We ran transition-state theory on r2SCAN+rVV10 on the reaction O-H* + Zr(NMe2)4 → O-Zr(NMe2)3* + HNMe2 (Zr(NMe2)4 = tetrakis(dimethylamido)zirconium) at a full inhibitor layer of (dimethylamino)trimethylsilane (bound by SiMe3(NMe2) + H* → SiC3H9* + C2H7N; 2.8 per nm²), less one molecule per cell, on amorphous SiO₂ with 4.1×10¹⁴ OH/cm² (1.45 nm² supercell, gas pressure 10 Pa) (remark: not checked against measurements; from a constrained structure, not a true saddle; one patch of a glass that a learned potential made; the slab has a lower form; with estimated vibrations) and found that its k_B T² d ln k/dT for the reaction from the adsorbed state at 250 °C is 0.21 eV, its log10 of the first-order pre-exponential factor for reaction of the adsorbed species in s⁻¹ at 250 °C is 9.9, its log10 of the first-order rate constant for reaction of the adsorbed species, in s⁻¹, at 250 °C is 7.8, its base-10 logarithm of the reverse rate coefficient in s⁻¹ at 250 °C is 1.3 and its log10 of the fraction of impinging molecules that react at 250 °C is -4.8.